DFT results

formula, symmetry, case, theory, remark, result
cubic MgZrRuGa, F-43m, "Sc-on-Zr substitution (Sc_Zr), 1 in 8", PBE, -, density of states within about 0.4 eV of the Fermi energy 0.585 states/eV per atom
monoclinic Cu2GeS3, Cc, "(010) surface, 5.6 Å film", PBEsol, -, average nearest-neighbor distance 2.229 angstrom; z_max − z_min of the slab's atomic positions 4.259 angstrom; minimum distance between any two atoms 2.197 angstrom
tetragonal PdIn2, I4/mmm, "(010) surface, 9.1 Å film", WC, doubtful: it includes the strain energy of another functional's geometry, γ_surf 0.8 J/m^2
orthorhombic ordered Ta0.25Nb0.75Sb, Pmm2, "neutral antisite Ta on the Nb sublattice (Ta_Nb) (site 1 of 3), 32-atom cell", PBEsol, -, average outward displacement of the defect's nearest neighbors 0.001 angstrom; max. displacement of host atoms 0.005 angstrom